First-principles data

formula, case, theory, remark, upper edge of the ALD window within the scanned range of 50 to 400 °C [°C]
"Ir growth on Ir(111) by thermal ALD, half-cycle A: IrCl(CO)3, half-cycle B: HCOOH", "doses: 10 Pa for 2 s then 100 Pa for 10 s, with 5 s purges", a mean-field microkinetic model on optB88-vdW//rev-vdW-DF2 (worse than guessing on published processes), "this model missed its lab check; the model has no sink for the precursor's carbon, so any that stays limits growth; no sign that the precursor is stable", 250